DFT results

When V_O defect in amorphous In-Ga-Zn oxide, In/Ga/Zn = 4/1/1 (mean value over the sites) is calculated with HSE06 hybrid DFT (remark: a learned potential made the glass; probably too shallow; leaves out levels buried in the valence band, so may be too shallow; some of its traps are shallow in r2SCAN, and may ionise in a larger cell), the occupied defect Kohn–Sham eigenvalue relative to the CBM, charge 0 is -0.99 eV.
We ran HSE06 hybrid DFT on an Au_Zr center in monoclinic ZrO₂ (remark: a charge may not be stable) and found that its ZPL for capture of a valence-band hole (initial charge state -2) is 3.30 eV, its lattice relaxation energy for hole capture by the -2 charge state is 1.28 eV, its average vibrational quantum for hole capture by a center of charge -2 is 65 meV, its Huang–Rhys factor S (lower bound, hole capture, q = -2) is 19.6, its classical barrier for nonradiative hole capture in charge state -2 is 0.80 eV and its luminescence peak if a centre of charge -2 captures a hole radiatively is 2.02 eV.
When the reaction SiHCl(g) + H* → SiH2Cl* (insertion in a surface bond) at a surface Si atom on H-covered 4H-SiC(11-20) (A = 1.07 nm² per surface cell) is calculated with r²SCAN+rVV10, the d(Si–Si) at the TS (bond formed) is 2.40 angstrom, the R(Si-H) in the transition-state geometry, new bond is 1.61 angstrom, the TS bond length of the Si–H bond that is cleaved is 1.82 angstrom and the lower bound on the imaginary mode frequency at the first-order saddle point is 355 1/cm.
We ran ωB97M-V/SMD//B3LYP-D4 on wet-chemical scission of the yttrium silicate model compound Y(OH)₂(H₂O)–OSi(OH)₃ at its Y–O linkage by HF combined with H₃O⁺ in aqueous medium (with 3 extra waters treated explicitly, 1 mol L⁻¹ preassembled etchant, metal first coordinates the incoming group) (remark: this method missed its lab check; includes the metal's uptake of water; the metal may hold too few waters; forms with a further bridge, which can be much lower, were left out) and found that its electronic energy of the reactant complex relative to the isolated reactants is -235.1 kJ mol⁻¹, its electronic energy of TS1 (Y–F bond formation) relative to the isolated reactants is -221.4 kJ mol⁻¹, its first-intermediate electronic energy (after the metal binds a new group other than water, before bond cleavage) referenced to the reactants at infinite separation is -265.6 kJ mol⁻¹, its ΔE_elec of transition state TS2 (2-fold H transfer) vs. separated reactants is -217.1 kJ mol⁻¹, its electronic energy of IM2 (uncleaved, with a new non-water group attached to the metal) relative to the sum of the isolated reactant energies is -224.1 kJ mol⁻¹ and its electronic energy of the yttrium–oxygen bond cleavage transition state (TS3) referenced to the infinitely separated reactants is -214.2 kJ mol⁻¹.
When Ir [Fm-3m] (under uniaxial compression along [111], all other stress components relaxed) is calculated with DFT (PBEsol) (remark: past the first instability in r2SCAN), the true compressive stress at 10% compression is 84.4 GPa, the true compressive stress at 12% compression is 98.9 GPa, the true compressive stress at 14% compression is 106.9 GPa, the true compressive stress at 14.6% compression is 107.5 GPa, the true compressive stress at 16% compression is 105.6 GPa and the true compressive stress at 18% compression is 52.2 GPa.
When a Si atom (bonded to 4 O at 1.61 to 1.65 Å; 2.8 Å from the defect's centre; 2.1 Å into the amorphous SiO2 from the interface at the C face (000-1) of 4H-SiC) at interstitial O (charge 0; 0.5 Å into the 4H-SiC from the interface at the C face (000-1) of 4H-SiC) in a stack of nitrided SiO₂ on the (0001) and (000-1) faces of 4H-SiC is calculated with PBEsol ΔSCF on HSE06 geometries (remark: atoms' shifts narrowly missed their lab check; one small model of the interface; a lower structure may be missing; the frozen core made Si's shifts 12% too large in test molecules), the Si 2p core-level shift relative to the same atom in the defect-free structure is 0.05 eV, the initial-state Si 2p binding energy shift relative to the same atom in the defect-free structure is 0.04 eV and the final-state relaxation contribution to the Si 2p BE shift vs. the same atom with no defect is 0.01 eV.
When the reaction Mo(NtBu)2(NMe2)2 → Mo(NtBu)2(NMe2)* + NMe2* (Mo(NtBu)2(NMe2)2 = bis(tert-butylimido)bis(dimethylamido)molybdenum) at a full inhibitor layer of bis(dimethylamino)dimethylsilane (bound by SiMe2(NMe2)2 → SiC4H12N* + C2H6N*; 1.3 per nm²), less one molecule per cell, on bare W(110) surface (A = 1.48 nm² per cell) is calculated with r²SCAN+rVV10 (remark: not checked against measurements; the inhibitors move aside, over an unknown barrier), the reaction energy from the separated reactants to the adsorbed products is -4.11 eV.
We ran RPBE//PBE0-D3(BJ) on the gas-phase reaction BH2N(C(CH3)(NCH3))(CH3) → BH2N(C(CH3)(N))(CH3) + CH3 (remark: not checked against measurements) and found that its ΔH_rxn at 298 K is 293.4 kJ mol⁻¹.
When the gas-phase dissociative electron attachment e⁻ + Ir(NH2)2 → Ir(NH2)⁻ + NH2 is calculated with ωB97M-V//ωB97X-D3(BJ) (remark: not checked against measurements), the 0 K thermochemical threshold energy is 2.71 eV.
We ran ωB97M-V/SMD//B3LYP-D4 on the intermediate in the aqueous oxidation of the Si-C bond of SiF3-CH3 (a cluster model of a low-k organosilicate) by H2O2 (3 further explicit waters, etchant at 1 mol/L, multistep oxidation; at this point: adduct) and found that its Wiberg bond order between the central Si and the leaving C is 0.78, its partial charge on the central Si from IAO population analysis is 1.92 e, its IAO atomic charge on the departing C atom is -0.94 e and its new-bond Si–O Wiberg index is 0.46.
When an In atom (neighbours O at 2.06, 2.14, 2.22 and 2.28 Å; H at 1.77 Å; nearest metal Zn at 3.04 Å; 1.77 Å from the defect) at an O vacancy holding two H (charge 0; as two H on metals; the missing O was bonded to 3 In and 1 Zn; nearest metals In at 2.1 Å, Zn at 2.1 Å, In at 2.2 Å, In at 2.6 Å and Zn at 2.9 Å) in a-InZnO (In:Zn = 1:3) is calculated with r2SCAN meta-GGA (remark: such values missed their lab check, which had only other elements; a learned potential made the glass), the ¹¹⁵In C_Q is -283 MHz and the asymmetry parameter η of the electric field gradient tensor is 0.68.
We ran RPBE on rescaled r²SCAN geometries on an isolated [100] nanowire with a diameter of 1.17 nm, made of AlRu [Pm-3m] (24 atoms per unit cell, composition Al₁₂Ru₁₂) (remark: not checked against measurements) and found that its E − E_bulk per atom at 0 K is 0.676 eV per atom and its effective surface energy γ_eff at 0 K (excess energy per nominal area) is 2.32 J m⁻².